bixbyite In2O3 (Ia-3), Li on In's site, C2-symmetric In site, charge -2
functional: PBEsol
distance from Li to O (the 2 nearest O): 2.07 Å
distance from Li to O (the 3rd to 4th nearest O): 2.32 Å
distance from Li to O (the 5th to 6th nearest O): 2.41 Å

amorphous In-Ga-Zn oxide (In:Ga:Zn = 1:2:1), In atom (bonded to 6 O; to 5 O without the defect; 2.58 Å from the defect) at interstitial H (charge +1; as a hydroxyl; nearest metals Zn at 2.4 Å, In at 2.6 Å, In at 2.6 Å, Ga at 2.9 Å and Ga at 3.0 Å)
functional: r²SCAN
remark: such values missed their lab check, which had only other elements; a learned potential made the glass
quadrupole coupling C_Q of ¹¹⁵In: -190 MHz
field-gradient asymmetry η: 0.88